Computed values

Formula & Space group & System & Theory & Remark & Average DOS within approximately ±0.2 eV of the Fermi level [states/eV per atom] \\
\hline
W3Au & Pm-3n, No. 223 & under uniaxial strain of -0.8% in the [111] direction & AM05 & doubtful & 0.619 \\